First-principles data

substitutional Cu on the Sc site at the Σ5 (210)[001] symmetric tilt grain boundary in L1₂-ordered Al₃Sc, area per solute atom of 1.12 nm² | DFT-r2SCAN (remark: not checked against measurements; the solute relaxes over 1 Å off that site) | E_seg at the most stable segregation site, relative to a substitutional site in bulk Al₃Sc (negative if bound): -1.24 eV